First-principles data

DFT (r2SCAN) run on Cs2Pt3O8 [C2/m] finished: average partial charge on cesium by Bader partitioning = 0.90 e, average partial charge on platinum by Bader partitioning = 1.72 e, average partial charge on oxygen by Bader partitioning = -0.87 e
DFT (r2SCAN) run on Nb2Ru5ZnB2 [P4/mbm] finished: average partial charge on niobium by Bader partitioning = 1.39 e, average partial charge on ruthenium by Bader partitioning = -0.49 e, average partial charge on zinc by Bader partitioning = 0.20 e, average partial charge on boron by Bader partitioning = -0.26 e
DFT (r2SCAN) run on SrAl(PO4)2 [P-3m1] finished: average partial charge on strontium by Bader partitioning = 1.71 e, average partial charge on aluminum by Bader partitioning = 2.64 e, average partial charge on phosphorus by Bader partitioning = 3.92 e, average partial charge on oxygen by Bader partitioning = -1.52 e
r2SCAN+rVV10 run on CsTlHgCl4 [P21/m] finished: average partial charge on cesium by Bader partitioning = 0.89 e, average partial charge on thallium by Bader partitioning = 0.74 e, average partial charge on mercury by Bader partitioning = 0.83 e, average partial charge on chlorine by Bader partitioning = -0.61 e
DFT (r2SCAN) run on Er4(Te4O10)(SO4)4 [P-1] finished: average partial charge on erbium by Bader partitioning = 2.34 e, average partial charge on tellurium by Bader partitioning = 2.43 e, average partial charge on sulfur by Bader partitioning = 4.14 e, average partial charge on oxygen by Bader partitioning = -1.37 e
DFT (r2SCAN) run on NiAs-type IrSb finished: average partial charge on iridium by Bader partitioning = -0.73 e, average partial charge on antimony by Bader partitioning = 0.73 e
DFT (r2SCAN) run on Ca2Pd4InSn3 [P-4m2] finished: average partial charge on calcium by Bader partitioning = 1.46 e, average partial charge on palladium by Bader partitioning = -0.92 e, average partial charge on indium by Bader partitioning = 0.31 e, average partial charge on tin by Bader partitioning = 0.15 e
r2SCAN+U run on SrV2(PO4)2·2H2O [C2/m] finished: average partial charge on strontium by Bader partitioning = 1.71 e, average partial charge on vanadium by Bader partitioning = 1.57 e, average partial charge on hydrogen by Bader partitioning = 0.65 e, average partial charge on phosphorus by Bader partitioning = 3.87 e, average partial charge on oxygen by Bader partitioning = -1.52 e
DFT (r2SCAN) run on Zr2Pt9Al [P4/mmm] finished: average partial charge on zirconium by Bader partitioning = 1.96 e, average partial charge on platinum by Bader partitioning = -0.67 e, average partial charge on aluminum by Bader partitioning = 2.08 e
DFT (r2SCAN) run on CaPt2AlGe [P4/nmm] finished: average partial charge on calcium by Bader partitioning = 1.45 e, average partial charge on platinum by Bader partitioning = -1.81 e, average partial charge on aluminum by Bader partitioning = 1.92 e, average partial charge on germanium by Bader partitioning = 0.25 e
r2SCAN+rVV10 run on C28H24N2O4S2 [P-1] finished: average partial charge on carbon by Bader partitioning = -0.01 e, average partial charge on hydrogen by Bader partitioning = 0.09 e, average partial charge on oxygen by Bader partitioning = -1.39 e, average partial charge on nitrogen by Bader partitioning = -1.40 e, average partial charge on sulfur by Bader partitioning = 3.14 e
DFT (r2SCAN) run on Mg5Ag [P4/mmm] finished: average partial charge on magnesium by Bader partitioning = 0.43 e, average partial charge on silver by Bader partitioning = -2.17 e
DFT (r2SCAN) run on La4Ag3Sn [I4/mmm] finished: average partial charge on lanthanum by Bader partitioning = 1.30 e, average partial charge on silver by Bader partitioning = -1.21 e, average partial charge on tin by Bader partitioning = -1.59 e
DFT (r2SCAN) run on V2MnCo3Ga2 [Pn-3m] finished: average partial charge on vanadium by Bader partitioning = 0.97 e, average partial charge on manganese by Bader partitioning = -0.14 e, average partial charge on cobalt by Bader partitioning = -0.55 e, average partial charge on gallium by Bader partitioning = -0.07 e
DFT (r2SCAN) run on Cu6WSiS8 [P63mc] finished: average partial charge on copper by Bader partitioning = 0.54 e, average partial charge on tungsten by Bader partitioning = 1.54 e, average partial charge on silicon by Bader partitioning = 2.60 e, average partial charge on sulfur by Bader partitioning = -0.93 e
DFT (r2SCAN) run on Mg2RhAg [P4/mmm] finished: average partial charge on magnesium by Bader partitioning = 1.57 e, average partial charge on rhodium by Bader partitioning = -1.98 e, average partial charge on silver by Bader partitioning = -1.16 e
DFT (r2SCAN) run on TlOs(PO4)2 [P-3] finished: average partial charge on thallium by Bader partitioning = 0.88 e, average partial charge on osmium by Bader partitioning = 2.54 e, average partial charge on phosphorus by Bader partitioning = 3.87 e, average partial charge on oxygen by Bader partitioning = -1.40 e
DFT (r2SCAN) run on HfNbFe2 [P4/mmm] finished: average partial charge on hafnium by Bader partitioning = 1.23 e, average partial charge on niobium by Bader partitioning = 0.78 e, average partial charge on iron by Bader partitioning = -1.00 e
DFT (r2SCAN) run on Co2NiRh [I-4m2] finished: average partial charge on cobalt by Bader partitioning = 0.25 e, average partial charge on nickel by Bader partitioning = -0.03 e, average partial charge on rhodium by Bader partitioning = -0.47 e
DFT (r2SCAN) run on CsLaW2O8 [C2/c] finished: average partial charge on cesium by Bader partitioning = 0.88 e, average partial charge on lanthanum by Bader partitioning = 2.28 e, average partial charge on tungsten by Bader partitioning = 3.06 e, average partial charge on oxygen by Bader partitioning = -1.16 e
r2SCAN+rVV10 run on BaGa2Bi2 [I4/mmm] finished: average partial charge on barium by Bader partitioning = 1.29 e, average partial charge on gallium by Bader partitioning = -0.06 e, average partial charge on bismuth by Bader partitioning = -0.58 e
DFT (r2SCAN) run on CaCu5In [I-4m2] finished: average partial charge on calcium by Bader partitioning = 1.37 e, average partial charge on copper by Bader partitioning = -0.31 e, average partial charge on indium by Bader partitioning = 0.18 e
r2SCAN+rVV10 run on Ca5O4(OH)2 [P-3m1] finished: average partial charge on calcium by Bader partitioning = 1.54 e, average partial charge on oxygen by Bader partitioning = -1.47 e, average partial charge on hydrogen by Bader partitioning = 0.55 e
DFT (r2SCAN) run on CuAu14Ga [Amm2] finished: average partial charge on copper by Bader partitioning = 0.38 e, average partial charge on gold by Bader partitioning = -0.08 e, average partial charge on gallium by Bader partitioning = 0.72 e